Calculated properties

According to PBEsol on HSE06 geometries, the N–F complex (N_O–F_O) in sapphire (Al2O3) (charge -1, spin 1/2, about C1 symmetry, nucleus: Al with 5 O at 1.87 to 2.11 Å, with the most spin) (remark: this charge is never the stable one) has a quadrupole coupling eQVzz/h of ²⁷Al of -3.61 MHz and a net spin on the atom (in its Voronoi cell) of 0.319 electrons.
According to r²SCAN on HSE06 geometries, the vacancy–Sc complex (V_N–Sc_Al) in wurtzite AlN in #186 (charge -1, spin 1, about Cs symmetry, nucleus: Al with 4 N at 1.86 to 1.93 Å, 3.05 Å from the atom with the most spin) has a quadrupole coupling eQVzz/h of ²⁷Al of 3.48 MHz and a net spin on the atom (in its Voronoi cell) of 0.048 electrons.